[ωB97M-V//ωB97X-D3(BJ)] gaseous RhOBr2, name: dibromooxorhodium: cation relaxation energy (E_relaxed − E_neutral geometry) = -0.06 eV
[RPBE//rev-vdW-DF2] the reaction Cu(Me-amd)* → Cu(CH3NC(CH3)NCH2)* + H* on Cu(111), Me-amd: N,N'-dimethylacetamidinate (remark: this method puts whole depositions too far uphill): reaction energy relative to isolated adsorbed species, without coadsorbate interactions = 0.49 eV
[DD-PBE0 on HSE06 geometries] 4H-carborundum (#186), P replacing Si next to a vacant Si site, 4H polytype, charge -2, spin 1/2, on the hexagonal site of Si and the quasi-cubic site of Si, about C1 symmetry, nucleus: P with 4 C at 1.70 to 1.85 Å, part of the defect, 3.73 Å from the atom with the most spin (remark: the isotropic part lacks core polarization): isotropic ³¹P hyperfine coupling constant = -3.69 MHz, ³¹P anisotropic hyperfine coupling constant b (A∥ = a + 2b) = 0.46 MHz
[scalar-relativistic Hartree-Fock] Se–La pair (neutral atoms, isolated), spin-polarized (unrestricted), lowest state found (remark: unlike r2SCAN's): N↑ − N↓ at 0.7 Å separation = 5, N↑ − N↓ at 0.9 Å separation = 3, N↑ − N↓ at 1 Å separation = 3, N↑ − N↓ at 1.5 Å separation = 3
[ωB97X-D3(BJ)] gaseous PdOF⁺, triplet, cation of: fluorooxopalladium: vibrational wavenumber in the harmonic approximation (mode 1 out of 4, lowest first) = 204 cm^-1, vibrational wavenumber in the harmonic approximation (mode 2 out of 4, lowest first) = 206 cm^-1, vibrational wavenumber in the harmonic approximation (mode 3 out of 4, lowest first) = 535 cm^-1, vibrational wavenumber in the harmonic approximation (mode 4 out of 4, lowest first) = 719 cm^-1
[r2SCAN + transition-state theory with r2SCAN vibrations] Y vacancy on Al/Y-terminated D019 Al3Y(10-10), most stable termination, unreconstructed (remark: this method missed its lab check on pure metals' adatoms; a lower path may exist): decimal logarithm of the defect diffusivity in cm²/s for surface migration along [001] at 300 °C = -21.9, log10 of the surface mass-transport diffusivity δD (cm³/s) at 100 °C along [001], stoichiometric crystal = -50.2, log10 of the surface mass-transport diffusivity δD (cm³/s) at 300 °C along [001], stoichiometric crystal = -35.3, log10 of the surface mass-transport diffusivity δD (cm³/s) at 400 °C along [001], stoichiometric crystal = -31.2
[RPBE-D3//r2SCAN+rVV10] TiCl4 adsorbed on amorphous Al2O3 with 7.2 F per nm², adsorbed as the whole molecule, 0.90 per square nanometre (remark: not checked against measurements; partly dissociated, with a bond stretched by over 18%; one small patch, and a learned potential made the glass; the surface is metastable, as it has a lower form; a bond of the surface opens): adsorption energy E_ads (negative = exothermic) = -1.19 eV
[CCSD(T)//ωB97X-D3(BJ)] electron-induced cleavage of a free SnH3(NH2) molecule into neutral SnH3, the NH2⁺ fragment ion and 2 outgoing electrons (remark: not checked against measurements): Eth (thermochemical, 0 K) = 14.28 eV
[r2SCAN+rVV10 with HSE06 band edges] zinc-blende indium(III) arsenide, Be replacing In, chemical potentials referenced to the elemental phases (remark: not checked against measurements): E_form (EF at midgap) = 0.93 eV, q minimizing the formation energy E_f(q) at EF = Eg/2 above the VBM = -1 e
[PBEsol ΔSCF on r2SCAN+rVV10 geometries] H–Si(100)(2×1) with one Si–H bond per dimer atom, F atom (bonded to Si of the surface) of reacted hexafluorobutadiene (split into C4F5 (on Si) and F (on Si)), θ = 0.85 nm⁻² (remark: not checked against measurements; other products may be lower): ΔBE(F 1s) vs. F bonded to C at 1.35 Å in C4F6(g) = -3.29 eV
[B3LYP-D4/C-PCM] the first intermediate in the aqueous oxidation of the Si-H bond of Si(NH2)3-H (a cluster model of hydrogen-rich nitride or polysilazane) by H2O2, 3 further explicit waters, etchant at 1 mol/L, multistep oxidation; at this point: adduct: Si-H bond distance (bond to the leaving group) = 1.489 Å, Si–O bond distance (new bond) = 1.791 Å, angle between the newly formed bond and the leaving-group bond = 85 °
[B3LYP-D4/C-PCM with no outer waters] [Mn(HO2)(H2O)5]2+ in water, octahedral, quintet, ligand bound by 1 O, protonated at O; ligand, in any protonation state: peroxide (remark: spin-contaminated): distance between manganese and the coordinating oxygen of the ligand = 1.846 Å, shortest Mn–O(aqua) bond length = 2.042 Å, max. manganese–water bond length r(Mn–Ow) = 2.146 Å
[r2SCAN+rVV10] 180° polarization domain wall on (11-20) in wurtzite-structure ZnO, {11-20} inversion domain boundary, biaxially strained by -1% in the plane normal to [0001] (remark: this method missed its lab check): domain-wall expansion (wall-normal) = 9 pm
[r2SCAN ΔSCF on r2SCAN+rVV10 geometries] bare (110)-oriented molybdenum surface, surface Mo atom (bonded to 10 Mo, and to C and Si of the adsorbate; 0.1 Å above the adsorbate-free surface's top heavy atom) beside reacted SiMe3(NMe2) (split into C4H12NSi (on Mo) and CH3 (on Mo)), θ = 0.89 nm⁻² (remark: its lab check passed, but had no case like this; other products may be lower): Mo 3d5/2 core-electron binding energy (CEBE) from EF on a scale anchored to one measured line = 227.79 eV, Mo 3d5/2 binding energy shift relative to the substrate peak = -0.11 eV, initial-state contribution to the Mo 3d5/2 core-level shift relative to the substrate peak = 0.02 eV, final-state contribution to the Mo 3d5/2 core-level shift relative to the substrate peak = -0.13 eV
[LDA] La-substituted AlN in the zinc blende structure, with a La cation site fraction of 25%, cell and ions relaxed to zero stress, single Al36La12N48 SQS cell (remark: not checked against measurements): ΔE vs. wurtzite (B4) = 150.7 meV per formula unit
[LDA] Hf0.5Zr0.5O2:Ge (6.25 cat%) in the monoclinic P21/c phase, +1% biaxial strain relative to the polar phase's (111) plane, lowest-energy orientation for this phase, one Hf15Zr15Ge2O64 SQS cell (remark: not checked against measurements; the monoclinic phase is strongly distorted): one third of the trace of the static dielectric tensor at fixed strain = 35.1, static permittivity normal to the film at fixed strain, with its long axis at about 55° to the film's normal, its twofold axis at about 55° to the film's normal and the normal within its acute angle = 23.1, average ion-clamped dielectric constant ε∞ = 5.11, lowest principal low-frequency permittivity at constant strain, electronic plus ionic = 17.5, intermediate principal component of the static permittivity tensor (clamped) = 25.2, largest eigenvalue of the static dielectric tensor at fixed strain = 62.5
[r2SCAN-D4//ωB97X-D3(BJ)] the gas-phase ion-pair formation e⁻ + VO(OH) → V(OH)⁺ + O⁻ + e⁻ (remark: not checked against measurements): Eth (thermochemical, 0 K) = 11.88 eV
[PBE0-D3(BJ)//ωB97X-D3(BJ)] dissociative electron ionisation of isolated MoH2F2 to MoH2F⁺ + F + 2e⁻ (cation rearranged) (remark: not checked against measurements; a ground state's spin is unsure): Eth (thermochemical, 0 K) = 13.44 eV
[ωB97M-V/C-PCM//B3LYP-D4] reaction of Si(OH)3(CH(SiH3)2) with HF in water to yield SiF(OH)3 and SiH3(CH2SiH3), undissociated species, c = 1 mol/L, pure H2O as implicit solvent only (remark: checked against only a few measurements): ΔG at 25 °C = -127.1 kJ/mol
[HSE06 (partly with r2SCAN force constants) + T-matrix and Boltzmann transport] cubic boron monoarsenide (#216), O replacing As, net charge -1, 2 unpaired e⁻, O relaxes away from the ideal site, 1E20 defects/cc, no scattering by free electrons or holes (remark: the same calculation in r2SCAN missed its lab check on dopants that give free carriers; leaves out scattering by the defect's spin or reorientation; from a small supercell, whose images affect the defect strongly): mean phonon-defect scattering rate τ⁻¹ at a frequency of 1.5 THz = 0.85 ns⁻¹, mean phonon-defect scattering rate τ⁻¹ at a frequency of 2 THz = 2.8 ns⁻¹, mean phonon-defect scattering rate τ⁻¹ at a frequency of 3 THz = 18 ns⁻¹, mean phonon-defect scattering rate τ⁻¹ at a frequency of 4 THz = 77 ns⁻¹, mean phonon-defect scattering rate τ⁻¹ at a frequency of 6 THz = 83 ns⁻¹, mean phonon-defect scattering rate τ⁻¹ at a frequency of 8 THz = 88 ns⁻¹
[r2SCAN+rVV10 with PBEsol's Born charges and ε∞] rutile TiO2 with 1 Mg for Ti and 1 interstitial Mg in 16 formula units, lowest arrangement found, stress-free, space group Cm, the ideal rutile cell's axes a ≤ b, single domain at 0 K and fixed strain (remark: this method missed its lab check; the rutile cell can't hold a distortion that may lower it; undoped rutile TiO2 comes out much too soft): smallest eigenvalue of the static dielectric tensor = 49.4, middle principal value of the diagonalised static permittivity tensor = 74.9, largest principal static dielectric constant = 83.5
[r2SCAN-D4//rev-vdW-DF2] Ho(C5H5)3 in the solid state, molecules joined by long bonds, space group P21/c, 8 formula units per primitive cell (remark: the same calculation in rev-vdW-DF2 missed its lab check on differences between like compounds): magnitude of the static lattice energy (vibrations neglected) = 115.7 kJ/mol, heat of sublimation at 298 K (approximated as static energy − 2RT) = 110.8 kJ/mol, D4 dispersion contribution to the static sublimation energy = 64.7 kJ/mol
[optB88-vdW//rev-vdW-DF2] surface step AlI* + H* → Al* + HI* on the Al/Ir-terminated IrAl(110) surface (remark: this method puts whole depositions too far uphill): reaction energy relative to isolated adsorbed species, without coadsorbate interactions = 2.08 eV
[transition-state theory on optB88-vdW//r2SCAN+rVV10 (no better than guessing on published processes)] bare Ru(0001) versus amorphous Si3N4 with 4.3 NH2 and 4.3 NH per nm², initial uptake of bis(ethylcyclopentadienyl)ruthenium after the inhibitor (dimethylamino)trimethylsilane (100 Pa; a full layer wherever it stays), precursor partial pressure 10 Pa (remark: r2SCAN+rVV10 missed its lab check on sticking probabilities; first steps on ideal surfaces, not a film's selectivity; one patch of a glass that a learned potential made; the slab has a lower form; this approach missed its lab check on selectivity; uptake on Ru(0001) is rough; uptake on Si3N4 is rough): log10 of the uptake rate ratio of Ru(0001) to Si3N4 at 150 °C = 17.1, log10 of the uptake rate ratio of Ru(0001) to Si3N4 at 250 °C = 13.8, log10 of the uptake rate ratio of Ru(0001) to Si3N4 at 350 °C = 11.5